amorphous lanthanum hafnium oxynitride (Hf/(La+Hf) = 0.09, N/(N+O) = 0.1) by r²SCAN with HSE06's shift (remark: a learned potential made the glass) → calculated Tauc gap 3.27 eV, n (λ = 633 nm) 2.156
amorphous P0.05Se0.55S0.4 by r²SCAN (remark: a learned potential made the glass) → static k value 6.93
amorphous Ti0.73Te0.27O2 by r²SCAN+rVV10 (remark: a learned potential made the glass) → volumetric mass density 4.377 g cm⁻³, elastic modulus 84.5 GPa, mean number of nearest neighbours around a cation 5.11, average bond length d_avg 1.934 Å, energy of formation -2.69 eV atom⁻¹
amorphous Ge50S27Te23 by r²SCAN+rVV10 (remark: a learned potential made the glass) → volumetric mass density 4.611 g cm⁻³, elastic modulus 32.0 GPa, average number of nearest neighbors per atom 2.97, average bond length d_avg 2.524 Å, energy of formation -0.0553 eV atom⁻¹
amorphous Ge0.07Sb0.39Te0.54 by r²SCAN with HSE06's shift (remark: a learned potential made the glass; this method failed a lab check: Tauc gap, between like materials) → calculated Tauc gap 0.666 eV
amorphous La60Ti35Si5 oxide by r²SCAN (remark: a learned potential made the glass) → static k value 24.6
amorphous Ga30As15Se55 by r²SCAN+rVV10 (remark: a learned potential made the glass) → volumetric mass density 4.638 g cm⁻³, elastic modulus 30.4 GPa, average number of nearest neighbors per atom 3.05, average bond length d_avg 2.443 Å, energy of formation -0.436 eV atom⁻¹
amorphous silicon yttrium oxynitride (Y/(Si+Y) = 0.06, N/(N+O) = 0.5) by r²SCAN (remark: a learned potential made the glass) → static k value 7.11
amorphous Fe0.79Co0.11B0.1 by r²SCAN (remark: a learned potential made the glass) → volumetric mass density 7.621 g cm⁻³, average number of nearest neighbors per atom 12.5, average bond length d_avg 2.527 Å, energy of formation 0.0734 eV atom⁻¹
amorphous silicon aluminum yttrium oxynitride (Al/(Si+Al+Y) = 0.405, Y/(Si+Al+Y) = 0.08, N/(N+O) = 0.22) by a learned potential → volumetric mass density 2.937 g cm⁻³, atomic number density ρ_0 79.97 atoms/nm³, mean cation co-ordination number 4.306
amorphous Ga0.25Si0.25Se0.22S0.28 by r²SCAN+rVV10 (remark: a learned potential made the glass) → volumetric mass density 3.464 g cm⁻³, elastic modulus 43.6 GPa, average number of nearest neighbors per atom 3.16, average bond length d_avg 2.341 Å, energy of formation -0.427 eV atom⁻¹
amorphous Nb0.73Bi0.27O2.23 by r²SCAN with HSE06's shift (remark: a learned potential made the glass) → calculated Tauc gap 3.84 eV, n (λ = 633 nm) 2.238
amorphous Ga0.13Ge0.19Se0.476S0.204 by a learned potential → volumetric mass density 3.833 g cm⁻³, atomic number density ρ_0 34.45 atoms/nm³, average number of nearest neighbors per atom 2.714
amorphous Al60Mg34Ti6 oxide by a learned potential → volumetric mass density 2.960 g cm⁻³, atomic number density ρ_0 85.70 atoms/nm³, mean cation co-ordination number 4.547
amorphous Ge40Te55Se5 by r²SCAN with HSE06's shift (remark: a learned potential made the glass) → n (λ = 1550 nm) 4.421
amorphous Ge0.27Si0.22Sb0.12Se0.39 by r²SCAN with HSE06's shift (remark: a learned potential made the glass) → n (λ = 1550 nm) 3.555
amorphous Ga0.09Si0.36As0.06Se0.49 by r²SCAN with HSE06's shift (remark: a learned potential made the glass; this method failed a lab check: Tauc gap, between like materials) → calculated Tauc gap 1.94 eV
amorphous Si0.37Al0.35La0.28O1.69 by r²SCAN+rVV10 (remark: a learned potential made the glass) → volumetric mass density 3.935 g cm⁻³, elastic modulus 87.5 GPa, mean number of nearest neighbours around a cation 5.01, average bond length d_avg 2.038 Å, energy of formation -3.30 eV atom⁻¹
amorphous N-Si (46 at.% Si, balance N, ρ = 3.144 g/cm³) by r²SCAN with HSE06's shift (remark: a learned potential made the glass; this method failed a lab check: refractive index) → n (λ = 633 nm) 2.340
amorphous Zr57Ti34La9 oxide by r²SCAN with HSE06's shift (remark: a learned potential made the glass) → calculated Tauc gap 4.40 eV, n (λ = 633 nm) 2.233
amorphous Ge0.12Si0.2S0.68 by a learned potential → volumetric mass density 1.773 g cm⁻³, atomic number density ρ_0 29.54 atoms/nm³, average number of nearest neighbors per atom 2.655
amorphous B0.58Ge0.18Si0.18Zn0.06O1.65 by r²SCAN+rVV10 (remark: a learned potential made the glass) → volumetric mass density 2.450 g cm⁻³, elastic modulus 33.2 GPa, mean number of nearest neighbours around a cation 3.42, average bond length d_avg 1.541 Å, energy of formation -2.39 eV atom⁻¹
amorphous C55B35Si10 at 2.907 g/cm³ by r²SCAN with HSE06's shift (remark: a learned potential made the glass; this method failed a lab check: refractive index) → n (λ = 633 nm) 2.924
amorphous Ta0.76Nb0.24O2.5 by r²SCAN with HSE06's shift (remark: a learned potential made the glass) → calculated Tauc gap 4.30 eV
amorphous Sn0.64In0.36Ox by r²SCAN (remark: a learned potential made the glass) → static k value 14.8
amorphous Ge0.07Sb0.23Se0.2S0.5 by r²SCAN with HSE06's shift (remark: a learned potential made the glass) → n (λ = 1550 nm) 2.613
amorphous Ca0.68Ti0.2Cu0.12 by r²SCAN (remark: a learned potential made the glass) → volumetric mass density 2.172 g cm⁻³, average number of nearest neighbors per atom 11.9, average bond length d_avg 3.576 Å, energy of formation 0.134 eV atom⁻¹
amorphous aluminum silicon yttrium boron oxynitride (Si/(Al+Si+Y+B) = 0.38, Y/(Al+Si+Y+B) = 0.12, B/(Al+Si+Y+B) = 0.05, N/(N+O) = 0.15) by r²SCAN+rVV10 (remark: a learned potential made the glass) → volumetric mass density 3.142 g cm⁻³, elastic modulus 124 GPa, mean number of nearest neighbours around a cation 4.44, average bond length d_avg 1.841 Å, energy of formation -2.84 eV atom⁻¹
amorphous Si-N (36 at.% N, balance Si, ρ = 2.604 g/cm³) by r²SCAN+rVV10 (remark: a learned potential made the glass) → elastic modulus 169 GPa, average number of nearest neighbors per atom 3.61, average bond length d_avg 2.002 Å, energy of formation -0.511 eV atom⁻¹, hydrostatic stress (compression positive) -2.6 GPa
amorphous Zn0.45Ge0.3W0.2Ga0.05O1.72 by r²SCAN with HSE06's shift (remark: a learned potential made the glass) → calculated Tauc gap 4.14 eV, n (λ = 633 nm) 1.872
amorphous Ge0.33Se0.67 by r²SCAN with HSE06's shift (remark: a learned potential made the glass; this method failed a lab check: Tauc gap, between like materials) → calculated Tauc gap 1.39 eV
amorphous silicon boron oxynitride (B/(Si+B) = 0.37, N/(N+O) = 0.27) by r²SCAN with HSE06's shift (remark: a learned potential made the glass) → calculated Tauc gap 6.21 eV, n (λ = 633 nm) 1.583